First-principles data

## B4 MgSe
r2SCAN+rVV10, from the elastic constants results
longitudinal sound velocity v_l (polycrystalline average): 4.71 km s⁻¹
polycrystalline shear wave velocity v_s: 2.26 km s⁻¹
Debye characteristic temperature from elastic data: 255 K

## In3BiTe2 (P-3m1), (01-12) surface
r2SCAN+rVV10 results
surface energy: 0.39 J/m2

## karrooite (Ti2MgO5) (Cmcm)
Boltzmann equation in the hybrid HSE06 results
relative coherence contribution to the lattice thermal conductivity at room temperature (BTE, HSE06): 8.00 %
max/min LTC anisotropy at room temperature (DFT-HSE06 + BTE): 1.20
smallest eigenvalue of the HSE06 κ_l tensor at room temperature: 9.10 W/m·K
mean frequency-normalised phonon linewidth at room temperature from HSE06 Boltzmann transport: 2.90 %
direction-averaged lattice thermal conductivity κ_lat at room temperature from the HSE06 phonon BTE: 9.93 W/m·K

## In2CuAsSe2 (I-4m2)
Boltzmann equation in r2SCAN+rVV10 results
remark: without scattering by electrons
ratio of κ_L in the most conductive direction to that in the least conductive at room temperature (Boltzmann transport, r²SCAN): 1.42
minimum principal component of κ_ph(300 K) from the BTE at the r²SCAN level: 5.87 W/m·K
average lattice thermal conductivity at room temperature (r2SCAN+rVV10): 7.5 W/m·K

## Fe2La2S5 (Cmc21), gap: own, wavelength: 589, thickness: 500
r2SCAN with independent particles and r2SCAN's gap, at long wavelengths results
zero-frequency IPA refractive index n(0): 3.583
Δn(ω→0) in the IPA: 1.191

## Cd2MgTe3 (Cc)
ensemble Monte Carlo (on r2SCAN's valleys corrected by HSE06) results
electron drift velocity under an applied field of 100 kV/cm: 0.64 10⁷ cm/s

## Nb12GaSn3 (Pmmm)
r2SCAN results
current spin polarisation (positive for majority spin): 0.00 %
smallest principal plasma frequency: 2.98 eV
ħω_p (largest principal component): 3.09 eV
resistivity–MFP product: 12.2 10⁻¹⁶ Ω m²
resistivity–mean free path product along the most favorable axis: 11.7 10⁻¹⁶ Ω m²
ρ_0λ along the worst transport axis: 12.6 10⁻¹⁶ Ω m²

## Sc3P2Te (P63/mmc)
r2SCAN results
resistivity ρ at 300 K: 18.6 micro-ohm cm

## Ba5Nb2O11 (C2/c), (11-1) surface
r2SCAN+rVV10 results
surface energy: 1.01 J/m2

## LiB6C (Amm2)
r2SCAN results
bulk modulus B: 203 GPa

## MnMg6SrO8 (P4/mmm)
r2SCAN+U results
site magnetic moment (max.): 4.03 μ_B
μ_0M: 0.00 T
energy of the lowest non-ferromagnetic order relative to the ferromagnetic state: -54 meV per magnetic atom

## Ge2Te3 (Cc)
r2SCAN+rVV10 results
magnetic moment: 0.00 μ_B/atom

## SiN2 (Pa-3), temperature: 300
HSE06 results
κ_L along c at room temperature (HSE06, phonon BTE): 239.00 W/m·K

## FeCaBaN2 (C2/m), (11-1) surface
r2SCAN results
surface energy: 0.65 J/m2

## HgY2Te (Cmcm)
r2SCAN results
shear modulus: 34 GPa
E: 88 GPa

## Rb3Mn2Br7 (I4/mmm), (001) surface
r2SCAN results
VBM depth below vacuum: 5.38 eV